DFT results

Task: estimate the PBE+D3 result for the (010) GeSi2N4 surface (P21/m, #11) (5.9 Å thick layer).
Answer: calculated band gap 1.64 eV

Q: What does PBE+SOC give for dyscrasite (Ag3Sb) (Pmm2, #25)?
A: The calculated band gap is 0.00 eV.
Measurements on Ag3Sb (phase not stated) find a band gap of 0 eV (metallic, no gap).